DFT results

4H-SiC (space group P63mc), C on Si's site next to P on Si's site, 4H polytype, charge 0, spin 1/2, on the quasi-cubic site of Si and the quasi-cubic site of Si, about C1 symmetry, nucleus: Si with 4 C at 1.88 to 1.93 Å, 3.03 Å from the atom with the most spin by HSE06 (remark: this charge is never the stable one) → net spin on the atom (in its Voronoi cell) 0.015 electrons, net s spin on the atom (in its PAW sphere) 0.002 electrons, net p spin on the atom (in its PAW sphere) 0.004 electrons, net d spin on the atom (in its PAW sphere) 0.002 electrons
the reaction Ni(Me-amd)2* → Ni(CH3NC(CH3)NCH2)(Me-amd)* + H* on Ni/Si-terminated NiSi(111) precovered with 1.3 Me-amd per nm², 1.54 nm² cell, Me-amd: N,N'-dimethylacetamidinate by harmonic transition-state theory on r²SCAN+rVV10//rev-vdW-DF2 (remark: the same calculation in rev-vdW-DF2 missed its lab check on clean surfaces' barriers; may be too fast, as any rise to the separated fragments isn't counted) → log10 of the forward rate constant in s⁻¹ (200 °C) 4.7, log10 of the forward rate constant in s⁻¹ (300 °C) 6.2, log10 of the forward rate constant in s⁻¹ (400 °C) 7.2, log10 of the reaction probability per collision from the gas (300 °C, if the layer doesn't block it) 0.0
near-interface V_O–H complex for HfO2/SiO2 on Si(001) in model 2, 0.0 Å into the Si from interface 1, the upper (001) face of Si against SiO2 by r2SCAN (remark: one site in one model; the same calculation in HSE06 missed its lab check) → transition level above valence band of Si (+1/-1) 0.60 eV
adsorbed H2O on Si-terminated TaSi2(10-12) carrying 11.8 pre-adsorbed O per nm², 1.53 nm² cell by rev-vdW-DF2 (remark: the surface itself rearranges; the layer rearranges into a lower form than its reference) → shortest bond from adsorbate O to surface Si 1.92 Å, longest O-H bond length within the adsorbate 1.00 Å
a-InGaZnO (In:Ga:Zn = 1:3:6), O atom (bonded to 2 Ga and 1 Zn; 3.37 Å from the defect) at an O vacancy (charge 0; the missing O was bonded to 2 Ga and 1 Zn; nearest metals Ga at 1.0 Å, Ga at 2.0 Å, Zn at 2.4 Å, Zn at 3.1 Å and Zn at 3.6 Å) by r2SCAN (remark: such values missed their lab check; a learned potential made the glass) → quadrupole coupling C_Q of ¹⁷O 3.79 MHz, field-gradient asymmetry η 0.31
a Ga vacancy near the interface of pseudomorphic Al0.25Ga0.75N on GaN(0001), 4.2 Å into the Al0.25Ga0.75N from interface 1, the Ga face, (0001), of GaN against Al0.25Ga0.75N, at a site bonded to 4 N by HSE06 (remark: one site in one model) → net spin moment (charge state -2) 1 μB, shortest distance across the vacancy, N-N (charge state -2) 3.51 Å, largest Hirshfeld spin of one atom, on N (charge state -2) 0.74 μB
ordered Hf0.5Zr0.5O2 (space group Pc), substitutional strontium impurity at the hafnium site neighboring a substitutional nitrogen impurity at the oxygen site, polar orthorhombic phase, Hf and Zr in alternate (001) planes, charge +2, spin 1/2, on the O site with 2 Hf and 1 Zr at a mean 2.11 Å, about C1 symmetry, nucleus: Zr with 7 O at 2.05 to 2.44 Å, 3.3 Å from the atom with the most spin by r²SCAN on HSE06 geometries → quadrupole coupling eQVzz/h of ⁹¹Zr -57.5 MHz, net spin on the atom (in its Voronoi cell) 0.007 electrons
monoclinic ZrO2 (space group P21/c), interstitial hydrogen neighboring a substitutional calcium impurity at the zirconium site, charge 0, spin 1/2, about C1 symmetry, nucleus: H with 1 O at 0.98 Å, 1 Ca at 2.21 Å and 1 Zr at 2.45 Å, part of the defect, 3.01 Å from the atom with the most spin by DD-PBE0 on HSE06 geometries (remark: this charge is never the stable one) → isotropic ¹H hyperfine coupling a -0.50 MHz, axial ¹H hyperfine coupling b (A∥ = a + 2b) 2.10 MHz, net spin on the atom (in its Voronoi cell) 0.000 electrons
the aqueous cleavage of the Si-N bond of Si(NHSiH3)(OH)2-NHSiH3 (a cluster model of silicon nitride) by HF with H3PO4, 3 further explicit waters, etchant at 1 mol/L, its parts already together, associative path by r²SCAN-D4/SMD//B3LYP-D4 (remark: this method missed its lab check) → Gibbs energy of the reactant complex relative to the separated reactants (25 °C) 3.4 kJ/mol, Gibbs energy of the first transition state relative to the separated reactants (Si-F forms and H transfer, 25 °C) 29.9 kJ/mol, Gibbs energy of the intermediate relative to the separated reactants (adduct, 25 °C) -11.0 kJ/mol, Gibbs energy of the second transition state relative to the separated reactants (Si-N breaks, 25 °C) -3.5 kJ/mol, Gibbs energy of the product complex relative to the separated reactants (25 °C) -59.5 kJ/mol
Ti5Si3 (space group P63/mcm), N migration by the interstitial mechanism, in the fastest direction, along [001] by PBEsol + harmonic transition-state theory on rescaled r²SCAN geometries and vibrations (remark: not checked against measurements) → log10 of the diffusivity in m²/s (100 °C) -50.2, log10 of the diffusivity in m²/s (400 °C) -30.6, log10 of the diffusivity in m²/s (800 °C) -21.5, activation energy of diffusion (Arrhenius slope at 400 °C) 3.25 eV, log10 of the diffusion prefactor D0 in m²/s (400 °C) -6.3
GaN(10-10), with one NH2 on each top Ga and one H on each top N, band of the symmetric N-H stretch of weakly hydrogen-bonded NH2 bonded to Ga and Hf (one mode per cell) at the reacting site after the step N-H* + HfCl4 → N-HfCl3* + HCl, 1.0 nm² cell by r²SCAN+rVV10 (remark: the product may have lower forms) → mean length of the stretching bonds 1.021 Å, Cartesian force constant between the bond's two atoms (along the bond) 39.1 eV/Å², hydrogen-bond length from H to N 2.54 Å
N vacancy with added H near the interface of Si3N4 on the polar faces of Al0.25Ga0.75N, 1.2 Å into the amorphous Si3N4 from interface 1, the metal face, (0001), of Al0.25Ga0.75N against Si3N4 by TASK (remark: one site in one model; one charge is only metastable; the glass itself may hold the carrier; the passivant doesn't stay bonded at the defect; its depth differs with its charge; the same calculation in HSE06 missed its lab check) → transition level above valence band of Al0.25Ga0.75N (+4/+3) 0.33 eV, transition level above valence band of Al0.25Ga0.75N (+4/+2) 0.06 eV, transition level above valence band of Al0.25Ga0.75N (+3/+2) -0.20 eV